Benchmark for P4S10 (P-1)

Density. Experiment gives 2.03 g/cm³ (triclinic), 2.08 g/cm³, 2.09 g/cm³ (P4S10) and 2 g/cm³. Calculations give 2.11 g/cm³ with r²SCAN+rVV10 and 2.08 g/cm³ with r²SCAN+D4.

Formation energy. Measurements give -308.9 kJ/mol, or -0.2287 eV/atom (formation enthalpy, 298 K), -186 kJ/mol for P2S5, or -0.275 eV/atom (formation enthalpy), -364 kJ/mol, or -0.269 eV/atom (formation enthalpy, 298 K) and -309.2 kJ/mol, or -0.2289 eV/atom (formation enthalpy, 298 K). Calculations give -0.213 eV/atom with r²SCAN+D4 and -0.21 eV/atom with r²SCAN+rVV10.